{"formula": "underdense amorphous InGaZnO₄ of density 5.24 g/cm³", "case": "O atom (bonded to 2 In and 1 Zn; 3.64 Å from the defect) at an O vacancy (charge 0; the missing O was bonded to 1 In and 2 Zn; nearest metals Zn at 1.6 Å, In at 1.8 Å, Zn at 2.1 Å, Zn at 3.8 Å and In at 4.0 Å)", "xc": "HSE06 on r2SCAN geometries", "remark": "such values missed their lab check; a learned potential made the glass", "¹⁷O QCC (C_Q) [MHz]": 2.35}
{"formula": "bare Ru(0001)", "case": "reaction Hf(NEtMe)4 → C12H31HfN4* + H* (by C-H scission; Hf(NEtMe)4 = tetrakis(ethylmethylamido)hafnium) at a full inhibitor layer of butanethiol (bound by BuSH → C4H9S* + ½ H2; 5.7 per nm²), less one molecule per cell,, 1.57 nm² cell, gas at 10 Pa", "xc": "transition-state theory on rev-vdW-DF2//r2SCAN+rVV10", "remark": "not checked against measurements; assumes that the H is carried off; with estimated vibrations", "log10 of the net rate per site in s⁻¹ at 150 °C, ignoring competing reactions": -23.4, "log10 of the net rate per site in s⁻¹ at 250 °C, ignoring competing reactions": -20.3, "log10 of the net rate per site in s⁻¹ at 350 °C, ignoring competing reactions": -18.1}
{"formula": "amorphous Al2O3 with 7.2 OH per nm²", "case": "surface Al atom (bonded to 5 O, and to O of the adsorbate; 2.0 Å below the adsorbate-free surface's top heavy atom) beside intact adsorbed BuOH, coverage 0.90 per nm²", "xc": "HSE06 ΔSCF on r2SCAN+rVV10 geometries", "remark": "one small patch, and a learned potential made the glass; the surface is metastable, as it has a lower form", "Al 2p3/2 binding energy shift relative to the substrate peak [eV]": 0.78}
{"formula": "an isolated pair of neutral Kr and La atoms", "case": "lowest electronic state found, head-on collision, by centre-of-mass energy", "xc": "scalar-relativistic CCSD(T)", "remark": "not checked against measurements", "minimum interatomic separation R_min in a collision at 3000 eV [angstrom]": 0.4915}
{"formula": "Si–N bond cleavage in the silicon nitride cluster model Si(NHSiH₃)₂(OH)-NHSiH₃ by HF with HCl in aqueous solution", "case": "3 further explicit waters, etchant at 1 mol/L, its parts already together, associative path", "xc": "LC-ωPBE-D3(BJ)/SMD//B3LYP-D4", "remark": "this method missed its lab check; ωB97M-V's Si-N barriers are far below those from measured etch rates", "free energy of activation ΔG_act (25 °C, max. rise from reactants or any prior minimum) [kJ mol⁻¹]": 32.4, "decadic logarithm of the Eyring–Polanyi rate per bond in s⁻¹ at 25 °C with the pre-formed etchant complex at 1 mol dm⁻³": 7.1}
{"formula": "rutile TiO₂ with 2 Ti replaced by Ga and 1 oxygen vacancy in a supercell of 8 formula units", "case": "lowest arrangement found, (110) film clamped to the lattice of SnO2, space group P1, the ideal rutile cell's axes a ≤ b", "xc": "PBEsol on r2SCAN+rVV10 geometries", "remark": "not checked against measurements; for one orientation of the dopants", "⟨Z*_aa⟩ of Ga [e]": 3.19, "mean gallium dynamical effective charge along the b axis [e]": 3.26, "mean Born effective charge Z*_cc of Ga [e]": 3.85, "⟨Z*_aa⟩ of Ti [e]": 5.25, "mean titanium dynamical effective charge along the b axis [e]": 5.43, "mean Born effective charge Z*_cc of Ti [e]": 5.81}
{"formula": "bilayer of WSSe (S-W-Se from the bottom) on MoSSe (S-Mo-Se from the bottom) sliding from AbA BaB to AbA CbC stacking", "case": "sites lettered from the bottom, anions in capitals, strained to a common lattice", "xc": "r2SCAN+rVV10", "remark": "not checked against measurements", "in-plane lattice parameter a [angstrom]": 3.236, "biaxial strain of the MoSSe (S-Mo-Se from the bottom) layer [%]": 0.02, "magnitude of the electrostatic potential step across a lone MoSSe layer on this lattice [V]": 0.741, "biaxial strain of the WSSe (S-W-Se from the bottom) layer [%]": -0.02, "magnitude of the electrostatic potential step across a lone WSSe layer on this lattice [V]": 0.716, "change in the vacuum-to-vacuum electric potential difference, top minus bottom [mV]": -15.9}
{"formula": "gas-phase dissociative ionization e⁻ + ReO(NMe2) → Re(NMe2) + O⁺ + 2 e⁻", "xc": "ωB97M-V//ωB97X-D3(BJ)", "remark": "not checked against measurements", "thermochemical threshold E_th(0 K) [eV]": 20.53}
{"formula": "free-standing 2H-MoTe₂ monolayer with Si at the Te site", "xc": "r2SCAN+rVV10", "equilibrium charge state at midgap [e]": 0.00}
{"formula": "CrB-type NbB", "sg": "Cmcm", "case": "r2SCAN structure, axes c < a < b", "xc": "PBEsol + Boltzmann transport with a constant mean free path", "remark": "not checked against measurements", "transverse orbital magnetoresistance Δρ/ρ at Bλ = 100 T nm (averaged over three axes) [%]": 1.3, "transverse orbital magnetoresistance Δρ/ρ at Bλ = 1000 T nm (averaged over three axes) [%]": 46, "longitudinal orbital MR ratio [ρ(B) − ρ(0)]/ρ(0) at Bℓ = 100 T nm, three-axis mean [%]": 0.83, "longitudinal orbital MR ratio [ρ(B) − ρ(0)]/ρ(0) at Bℓ = 1000 T nm, three-axis mean [%]": 28}
{"formula": "NH₂/NH-terminated amorphous Si₃N₄ (4.3 NH₂/nm², 4.3 NH/nm²)", "case": "reaction N-H* + SiH3(NSi2H6) → N-SiH2(NSi2H6)* + H2, 1.16 nm² cell, gas at 10 Pa", "xc": "transition-state theory on optB88-vdW//r2SCAN+rVV10", "remark": "not checked against measurements; its edge-sharing tetrahedra may be unusually reactive; one patch of a glass that a learned potential made; the slab has a lower form; with estimated vibrations", "E_a for desorption of the gaseous product (Arrhenius, 250 °C) [eV]": 0.02, "log10 of the desorption rate constant of the gaseous product in s⁻¹ at 250 °C": 12.4}
{"formula": "gaseous Ti(NMe2)2(OH)", "case": "name: bis(dimethylamido)(hydroxo)titanium", "xc": "ωB97M-V without VV10//ωB97X-D3(BJ)", "remark": "not checked against measurements", "electronic contribution to the mean static polarizability [Å^3]": 17.3}
{"formula": "beta-gallium sesquioxide", "case": "Li substituting for Ga (Li_Ga), on the Ga site with 6 O neighbours at a mean 2.00 Å, net spin 1 μB at charge -1 and 0 μB at charge -2, in a metastable form at charge -1", "xc": "DD-r2SCAN", "remark": "the carrier changes its orbital on the way; the host also self-traps holes; such barriers missed their lab check, and real ones can be far lower", "activation barrier for capture of a hole at charge -2, Marcus model [eV]": 0.16}
{"formula": "the reaction cyclo[C(CHC)CCHCHCH]* → cyclo[C(CHC)CCCHCH]* + H* on Ir(111)", "xc": "rev-vdW-DF2", "remark": "this method missed its lab check", "activation energy from the adsorbed reactant [eV]": 1.09}
{"formula": "reaction Si3H8* + Cl* → SiH3SiH2SiH2* + HCl* on Sc/Si-terminated ScSi(010) (axes c < a < b)", "xc": "harmonic transition-state theory on RPBE//rev-vdW-DF2", "remark": "the program warned about an electronic state; freeing the products takes more than this barrier; only an estimate, as no saddle converged; a reactant or product has no intact minimum", "log10(k_f/s⁻¹) at 200 °C, per site at unit coverages": -8.2, "log10(k_f/s⁻¹) at 300 °C, per site at unit coverages": -4.2, "log10(k_f/s⁻¹) at 400 °C, per site at unit coverages": -1.4}
{"formula": "gas-phase reaction SiH3OCH(CH2N(CH3)2)(CH3) → SiHOCH(CH2N(CH3)2)(CH3) + H2", "xc": "r2SCAN+rVV10//PBE0-D3(BJ)", "remark": "not checked against measurements", "ΔH_rxn at 298 K [kJ mol⁻¹]": 125.6}
{"formula": "monoclinic HfO2", "sg": "P21/c", "case": "C on O's site next to Lu on Hf's site, charge 0, at a 3-fold site of O, C1 symmetry, local vibrational mode: the only one", "xc": "r2SCAN", "fraction of the mode's kinetic energy localized on the defect's C atom": 0.73, "modal KE fraction (O neighbour, 1.48 Å from defect C)": 0.20}
{"formula": "Rh grown pseudomorphically on W(110)", "case": "1 monolayer", "xc": "r2SCAN+rVV10", "E_vac − E_F [eV]": 4.27, "min. distance, first deposited layer to substrate tungsten atoms [angstrom]": 2.59, "QTAIM (Bader) charge per atom of the first layer [e]": -0.43, "abs(μ_spin) per atom (Hirshfeld, top layer) [μB]": 0.00, "first moment of the top layer's d-projected DOS relative to E_F [eV]": -1.89}
{"formula": "gas-phase ion-pair formation e⁻ + BH3(py) → BH2(py)⁺ + H⁻ + e⁻", "case": "py: pyridine", "xc": "ωB97M-V//ωB97X-D3(BJ)", "remark": "not checked against measurements", "thermochemical threshold E_th(0 K) [eV]": 8.23}
{"formula": "Ge substituting for one Si atom at a depth of 5.3 Å in Si-terminated ZrSi₂(021)", "case": "axes c < a < b", "xc": "rev-vdW-DF2", "signed vertical distance of Ge above the clean slab's top atoms [angstrom]": -5.27, "deviation of the germanium atom from the regular lattice position [angstrom]": 0.01, "shortest Ge–Si distance [angstrom]": 2.64, "shortest Ge–Zr distance [angstrom]": 2.81, "Bader charge on Ge [e]": -0.57, "maximum host-atom displacement [angstrom]": 0.06}
{"formula": "osmium (Os)", "sg": "No. 194", "case": "freestanding (0001) thin film (t = 4.1 nm), 19 atomic layers, 300 K, current along [1-100]", "xc": "PBEsol + non-self-consistent spin-orbit coupling on rescaled r2SCAN geometries", "remark": "not checked against measurements; a lower magnetic state may have been missed", "conductance per unit width in the ballistic limit [G₀/nm]": 60.7, "area-normalized ballistic conductance [×10¹⁵ S/m²]": 1.15, "bulk-normalized ballistic conductance per area": 1.05, "σ/σ_bulk (same constant τ)": 0.975}
{"formula": "Si(110) slab with H atoms on the remaining surface sites", "case": "band of the symmetric Si-H stretch of SiH2 bonded to C and Si (one mode per cell) at the reacting site before the step SiH2CH3* → SiH* + CH4(g) (at two bonded surface atoms (Si-SiH2CH3 and Si-H)), 1.3 nm² cell", "xc": "rev-vdW-DF2", "harmonic vibrational wavenumber ν̃ [cm⁻¹]": 2128}
{"formula": "2H-aluminium nitride", "case": "C substituting for N (C_N), net spin 0 μB at charge +5 and 1 μB at charge +4, in a metastable form at charge +4", "xc": "HSE06", "remark": "it has rearranged away from the named sites; an unsure charge correction", "configuration coordinate displacement ΔQ for the +5/+4 transition [amu^½ Å]": 2.29, "max. atomic displacement, +5/+4 [angstrom]": 0.26}
{"formula": "V_O with added H near the a-SiO₂/a-InGaZnO₄ interface (model 2)", "case": "2.1 Å into the amorphous InGaZnO4 from interface 2", "xc": "HSE06", "remark": "one site in one model; a lower structure may be missing; the passivant doesn't stay bonded at the defect; its depth differs with its charge; not checked against measurements", "energy gain on capture of a free H atom (positive if bound), Fermi level at the a-InGaZnO₄ valence band maximum [eV]": 5.10, "E_b(H) at E_F = midgap of a-InGaZnO₄ (vs. free H atom, E_b > 0 means bound) [eV]": 3.79, "binding energy E_b referenced to an isolated H atom, positive for a bound state, for the Fermi level at the conduction band minimum of amorphous InGaZnO₄ [eV]": 2.48}